First-principles data

Q: What does r²SCAN+rVV10 give for the reaction O-SiH2(NEt2)* + NH2 → O-SiH2(NEtCHMe)* + NH3 (hydrogen abstraction by a radical; following O-H* + SiH2(NEt2)2 → O-SiH2(NEt2)* + HNEt2; the grafted Si is bonded to one O of the surface) on (101) surface of α-cristobalite SiO₂ with 4.9 Q³ silanols per nm² (1.63 nm² cell) (remark: not checked against measurements; depends by tenths of an eV on whether the radical is hydrogen-bonded; depends on whether the radical takes a hydrogen bond)?
A: The activation barrier (from the adsorbed state) is 0.32 eV.

Q: What does r²SCAN+rVV10 give for the ligand transfer F* + Zn(acac)2 → acac* + ZnF(acac), which hands acac to a top Zn atom (originally bonded to 4 F and 1 O) on fluorinated ZnO(101̄0) in the wurtzite structure, 11.9×10¹⁴ F/cm² (1.34 nm² cell) (remark: this method missed its lab check on barriers; a higher saddle may lie on the way; a lower path may exist; crowded by its periodic images; the saddle may be that of another motion; the surface is metastable, as it has a lower form)?
A: The activation barrier (from the adsorbed state) is 0.59 eV, the transition-state energy (relative to the separated reactants) is -0.93 eV and the reverse barrier (from the adsorbed products) is 1.23 eV.